Computed values

According to LDA, Mg-Sn co-doped wurtzite GaN with 12.5% Mg and 12.5% Sn on the cation sites (stress-free, one quasi-random Ga36Mg6Sn6N48 cell) (remark: the same calculation in HSE06 missed its lab check) has a calculated VBM–CBM gap (counting any defect levels) of 0.97 eV. According to HSE06 on r2SCAN+rVV10 geometries, wurtzite ZnO with Li on 8.33% of the cation sites and Y on 8.33% of the cation sites (stress-free, one quasi-random Zn40Li4Y4O48 cell) (remark: this method missed its lab check) has a calculated VBM–CBM gap (counting any defect levels) of 2.74 eV. At the HSE06 on r2SCAN+rVV10 geometries level, cation-codoped polar orthorhombic Hf₀.₅Zr₀.₅O₂ containing Mg (6.25% of cation sites) and W (6.25% of cation sites) (stress-free, one quasi-random Hf14Zr14Mg2W2O64 cell) (remark: not checked against measurements) shows a calculated VBM–CBM gap (counting any defect levels) of 3.98 eV. At the HSE06 on r2SCAN+rVV10 geometries level, Hf₀.₅Zr₀.₅O₂ (Pca2₁) ((101) film at -1% biaxial strain, one quasi-random Hf16Zr16O64 cell, uniform polarization reversal with oxygen crossing the cation planes, through Pbcm) shows a calculated VBM–CBM gap (at the transition state) of 5.70 eV. According to PBEsol with spin-orbit coupling, monolayer SiSe in the SnS structure (relaxed from a polar start) (remark: not checked against measurements; another form is lower than the polar one) has a calculated VBM–CBM gap of 0.33 eV. According to PBEsol, P42/nmc tetragonal Hf₀.₅Zr₀.₅O₂ containing 9.38% gallium and 9.38% phosphorus on the metal sites (stress-free, one quasi-random Hf13Zr13Ga3P3O64 cell) (remark: not checked against measurements; the tetragonal cell is distorted, and is tetragonal only on average) has a calculated VBM–CBM gap (counting any defect levels) of 3.69 eV. According to HSE06 on r2SCAN+rVV10 geometries, wurtzite-structure AlN with 6.25% cation-site occupancy by hafnium and 2.08% charge-compensating metal-site vacancies ((0001) film at -2% biaxial strain, one quasi-random Al44Hf3N48 cell, lowest unconstrained path found for polarization reversal in 48 formula units) has a calculated VBM–CBM gap (at the transition state) of 3.74 eV. According to HSE06 on r2SCAN+rVV10 geometries, antipolar orthorhombic (Pbca) ZrO2 with Sc on 6.25% of the cation sites and Cl on 3.12% of the anion sites (stress-free, one quasi-random Zr30Sc2O62Cl2 cell) (remark: not checked against measurements) has a calculated VBM–CBM gap (counting any defect levels) of 5.33 eV.